DFT (PBEsol) predicts that CdZr₃N (space group Cmcm) (remark: without LO-TO splitting) has a highest phonon wavenumber at q = 0 (without LO–TO splitting) of 554 cm⁻¹.
MACE-MPA-0 (machine-learned potential) gives Pt₄Ag₃Sn (space group I4/mmm) (remark: without LO-TO splitting) a highest phonon wavenumber at q = 0 (without LO–TO splitting) of 168 cm⁻¹.
SevenNet-0 (machine-learned potential) predicts that Mg2ZrTiO6 (space group P4/mmm) (remark: without LO-TO splitting) has a highest phonon wavenumber at q = 0 (without LO–TO splitting) of 849 cm⁻¹.
rVV10 gives TaCuTe₅ (space group Cmcm) (remark: without LO-TO splitting) a highest phonon wavenumber at q = 0 (without LO–TO splitting) of 183 cm⁻¹.
r2SCAN meta-GGA gives Li2MgCdSb2 (space group P-4m2) (remark: without LO-TO splitting) a highest phonon wavenumber at q = 0 (without LO–TO splitting) of 327 cm⁻¹.
PET-OMat-S (machine-learned potential) predicts that Ti2Ru2In (space group P4/mbm) (remark: without LO-TO splitting) has a highest phonon wavenumber at q = 0 (without LO–TO splitting) of 285 cm⁻¹.
PET-OMat-S (machine-learned potential) predicts that Sn₇Si₂C (space group R3m) (remark: without LO-TO splitting) has a highest phonon wavenumber at q = 0 (without LO–TO splitting) of 520 cm⁻¹.
DFT (PBEsol) gives ordered Mg₀.₂Zn₀.₈O (space group Immm) (remark: without LO-TO splitting) a highest phonon wavenumber at q = 0 (without LO–TO splitting) of 526 cm⁻¹.
SevenNet-0+D3(BJ) (machine-learned potential) predicts that C₈H₁₆N₂O₈S₂ (space group P-1) (at a pressure of 6 GPa) (remark: without LO-TO splitting) has a highest phonon wavenumber at q = 0 (without LO–TO splitting) of 3273 cm⁻¹.
MACE-MPA-0 (machine-learned potential) gives Mg₂ZnHg₃O₆ (space group C2/m) (remark: without LO-TO splitting) a highest phonon wavenumber at q = 0 (without LO–TO splitting) of 626 cm⁻¹.
DFT (PBEsol) gives Ti3Ru2Al (space group P4/mmm) (remark: without LO-TO splitting) a highest phonon wavenumber at q = 0 (without LO–TO splitting) of 355 cm⁻¹.
MACE-MPA-0 (machine-learned potential) predicts that Mn₄PdPt (space group Amm2) (remark: without LO-TO splitting) has a highest phonon wavenumber at q = 0 (without LO–TO splitting) of 210 cm⁻¹.
GFN1-xTB (tight binding) predicts that Sn₄Si₇C (space group P3m1) (remark: without LO-TO splitting) has a highest phonon wavenumber at q = 0 (without LO–TO splitting) of 522 cm⁻¹.
PET-OMat-S (machine-learned potential) gives Mg₂InN (space group R-3m) (remark: without LO-TO splitting) a highest phonon wavenumber at q = 0 (without LO–TO splitting) of 474 cm⁻¹.
HSE06 hybrid DFT predicts that PdNiCuSn (space group Pmmm) (shear strain of +1.2% between the [001] and [010] directions) (remark: without LO-TO splitting) has a highest phonon wavenumber at q = 0 (without LO–TO splitting) of 224 cm⁻¹.
MACE-MPA-0 (machine-learned potential) gives ZrHfGaC (space group P3m1) (remark: without LO-TO splitting) a highest phonon wavenumber at q = 0 (without LO–TO splitting) of 455 cm⁻¹.
PET-OMat-S (machine-learned potential) predicts that Li₃AsSSe₃ (space group Cm) (remark: without LO-TO splitting) has a highest phonon wavenumber at q = 0 (without LO–TO splitting) of 387 cm⁻¹.
SevenNet-0 (machine-learned potential) gives Sr₆TaSe₈ (space group Fm-3m) (remark: without LO-TO splitting) a highest phonon wavenumber at q = 0 (without LO–TO splitting) of 150 cm⁻¹.
PET-OMat-S (machine-learned potential) predicts that Cs₂BeSi (space group Cmcm) (remark: without LO-TO splitting) has a highest phonon wavenumber at q = 0 (without LO–TO splitting) of 678 cm⁻¹.
HSE03 predicts that ordered ScGa₀.₅Al₁.₅ (space group R-3m) (remark: without LO-TO splitting) has a highest phonon wavenumber at q = 0 (without LO–TO splitting) of 451 cm⁻¹.
MACE-MPA-0 (machine-learned potential) gives Sr2RhMnN (space group P4/mmm) (remark: without LO-TO splitting) a highest phonon wavenumber at q = 0 (without LO–TO splitting) of 458 cm⁻¹.
EAM (force field) gives Fe₇Ni (space group Pmmm) (remark: without LO-TO splitting) a highest phonon wavenumber at q = 0 (without LO–TO splitting) of 373 cm⁻¹.
PET-OMat-S (machine-learned potential) predicts that Ir₇Pd₂ (space group P-62m) (remark: without LO-TO splitting) has a highest phonon wavenumber at q = 0 (without LO–TO splitting) of 213 cm⁻¹.
DFT-LDA gives Ni₄InSn₂Sb (space group I4/mmm) (remark: without LO-TO splitting) a highest phonon wavenumber at q = 0 (without LO–TO splitting) of 213 cm⁻¹.
SevenNet-l3i5 (machine-learned potential) predicts that Ni₅PdIn₂ (space group I4/mmm) (remark: without LO-TO splitting) has a highest phonon wavenumber at q = 0 (without LO–TO splitting) of 263 cm⁻¹.
DFT (PBEsol) predicts that BeSc2SiN4 (space group I-42m) (remark: without LO-TO splitting) has a highest phonon wavenumber at q = 0 (without LO–TO splitting) of 751 cm⁻¹.
DFT (PBEsol) gives Fe₁₄AlPb (space group Cmmm) (remark: without LO-TO splitting) a highest phonon wavenumber at q = 0 (without LO–TO splitting) of 373 cm⁻¹.
SevenNet-l3i5 (machine-learned potential) predicts that BiNiO3 (space group Imma) (remark: doubtful: it relaxed to a cell whose proportions differ from the given one's by over 8%; without LO-TO splitting) has a highest phonon wavenumber at q = 0 (without LO–TO splitting) of 432 cm⁻¹.
MACE-MPA-0 (machine-learned potential) gives Mn₄OsGe (space group Cmmm) (remark: without LO-TO splitting) a highest phonon wavenumber at q = 0 (without LO–TO splitting) of 225 cm⁻¹.
DFT (PBEsol) gives Li3AcBi2 (space group P-3m1) (remark: without LO-TO splitting) a highest phonon wavenumber at q = 0 (without LO–TO splitting) of 344 cm⁻¹.
SevenNet-l3i5+D3(BJ) (machine-learned potential) gives KLaTi2O6 (space group C2/m) (remark: without LO-TO splitting) a highest phonon wavenumber at q = 0 (without LO–TO splitting) of 819 cm⁻¹.
MACE-MPA-0 (machine-learned potential) predicts that SrZnOTe (space group P6₃mc) (remark: without LO-TO splitting) has a highest phonon wavenumber at q = 0 (without LO–TO splitting) of 555 cm⁻¹.